Calculated properties

* (100)-oriented molybdenum with 1.3 × 10¹⁴ chlorine atoms/cm² added to its bare surface, recoil ejection of MoCl from the surface, kick along the outward normal to the group MoCl as a whole with ligands that it shared with its neighbours, which has 9 Mo-Mo and 1 Cl-Mo bonds to the surface and whose Mo lies 2.11 Å below the highest atom, 0.79 nm² cell at 0 K: r2SCAN molecular dynamics (remark: not checked against measurements) estimated asymptotic outward kinetic energy of MoCl for an initial recoil energy of 8.232 eV 0.32 eV, estimated asymptotic outward kinetic energy of MoCl for an initial recoil energy of 10.89 eV 3.05 eV